Crystal & Space group & Theory & Result \\
\hline
AlZrTe & P4/nmm & the learned potential PET-MAD, at its own relaxed structure and not DFT's & volume V after geometry optimisation with a machine-learned force field 22.39 Å³/atom; MLIP formation energy (MLIP-relaxed structures) -0.752 eV per atom; formation energy with respect to competing phases, with relaxations and energies from the same ML interatomic potential 100 meV/atom \\
tetragonal NaPt$_{4}$Si$_{4}$ & I422, no. 97 & DFT (r2SCAN) & formation energy from the elements -0.74 eV per atom \\
TlMnRhSe3 & R3m & DFT (r2SCAN) & max. atomic moment 4.14 μ_B; magnetization 0.00 T; magnetic energy difference ΔE = E$_{other}$ − E$_{FM}$ (lowest-energy other order) -131 meV per magnetic atom \\
orthorhombic Cs$_{2}$SnI$_{3}$Br$_{3}$ & Fmm2, no. 42 & r²SCAN+rVV10 & net spin moment 0.00 Bohr magnetons per atom \\